DFT results

SrAlPuO$_{6}$ (space group P-31c, #163) by r2SCAN+U → VBM offset between the two spin channels 0.10 eV, energy separation between the spin-up and spin-down conduction band minima 0.29 eV
NdCoB$_{5}$O$_{10}$ (space group P2$_{1}$/c, #14) by r2SCAN+U → VBM offset between the two spin channels 0.21 eV, energy separation between the spin-up and spin-down conduction band minima 1.92 eV
CsKMoF6 (space group P-31c) by r2SCAN+U → VBM offset between the two spin channels 2.98 eV, energy separation between the spin-up and spin-down conduction band minima 1.08 eV
EuCuSeF (space group P4/nmm, #129) by DFT (r2SCAN) → VBM offset between the two spin channels 1.33 eV, energy separation between the spin-up and spin-down conduction band minima 0.37 eV
SrCuMg$_{30}$O$_{32}$ (space group P4/mmm, #123) by r2SCAN+U → VBM offset between the two spin channels 0.35 eV, energy separation between the spin-up and spin-down conduction band minima 2.71 eV
C$_{20}$H$_{28}$CuN$_{10}$O$_{8}$ (space group P-1, #2) by r2SCAN+rVV10 → VBM offset between the two spin channels 0.29 eV, energy separation between the spin-up and spin-down conduction band minima 1.57 eV
CaPu2Te4 (space group I-42d) by r2SCAN+rVV10 → VBM offset between the two spin channels 0.20 eV, energy separation between the spin-up and spin-down conduction band minima 1.27 eV
CaZn$_{3}$V$_{4}$O$_{12}$ (space group P-1, #2) by r2SCAN+U → VBM offset between the two spin channels 1.22 eV, energy separation between the spin-up and spin-down conduction band minima 0.41 eV
Rb3MoF6 (space group P21/c) by r2SCAN+U → VBM offset between the two spin channels 3.14 eV, energy separation between the spin-up and spin-down conduction band minima 0.17 eV
CsCeHgBr6 (space group P312) by r2SCAN+rVV10 → VBM offset between the two spin channels 1.85 eV, energy separation between the spin-up and spin-down conduction band minima 0.03 eV
C$_{10}$H$_{12}$CdCl$_{2}$CuN$_{4}$O$_{7}$ (space group P-1, #2) by r2SCAN+rVV10 → VBM offset between the two spin channels 0.17 eV, energy separation between the spin-up and spin-down conduction band minima 0.24 eV
scheelite-type EuVO$_{4}$ by DFT (r2SCAN) → VBM offset between the two spin channels 0.16 eV, energy separation between the spin-up and spin-down conduction band minima 2.78 eV
Cs2PaBr5Cl (space group I4mm) by r2SCAN+rVV10 → VBM offset between the two spin channels 2.41 eV, energy separation between the spin-up and spin-down conduction band minima 0.48 eV
BaUI$_{6}$ (space group Cc, #9) by r2SCAN+rVV10 → VBM offset between the two spin channels 0.55 eV, energy separation between the spin-up and spin-down conduction band minima 0.99 eV
NiPdF$_{6}$ (space group R-3, #148) by r2SCAN+U → VBM offset between the two spin channels 0.02 eV, energy separation between the spin-up and spin-down conduction band minima 0.07 eV
AcMo(PO$_{4}$)$_{2}$ (space group P-3, #147) by r2SCAN+U → VBM offset between the two spin channels 1.60 eV, energy separation between the spin-up and spin-down conduction band minima 0.32 eV
Na2Cl3F6 (space group C2/c) by DFT (r2SCAN) → VBM offset between the two spin channels 0.05 eV, energy separation between the spin-up and spin-down conduction band minima 3.12 eV
orthorhombic UK2I5 (space group Pnma, #62) by r2SCAN+U → VBM offset between the two spin channels 1.17 eV, energy separation between the spin-up and spin-down conduction band minima 0.64 eV
Y6NpO12 (space group R-3) by r2SCAN+U → VBM offset between the two spin channels 0.01 eV, energy separation between the spin-up and spin-down conduction band minima 0.12 eV
Na$_{8}$CmSi$_{6}$O$_{18}$ (space group R-3m, #166) by DFT (r2SCAN) → VBM offset between the two spin channels 0.52 eV, energy separation between the spin-up and spin-down conduction band minima 3.08 eV
Rb$_{2}$Pu(BO$_{3}$)$_{2}$ (space group R-3m, #166) by r2SCAN+U → VBM offset between the two spin channels 0.54 eV, energy separation between the spin-up and spin-down conduction band minima 1.04 eV
CuSeO$_{4}$·H$_{2}$O (space group P-1, #2) by r2SCAN+U → VBM offset between the two spin channels 0.01 eV, energy separation between the spin-up and spin-down conduction band minima 1.42 eV
K$_{17}$Fe$_{5}$O$_{16}$ (space group Cm, #8) by r2SCAN+U → VBM offset between the two spin channels 0.36 eV, energy separation between the spin-up and spin-down conduction band minima 0.04 eV
Cs$_{3}$Rh$_{2}$O$_{4}$ (space group Cmcm, #63) by DFT (r2SCAN) → VBM offset between the two spin channels 0.10 eV, energy separation between the spin-up and spin-down conduction band minima 2.12 eV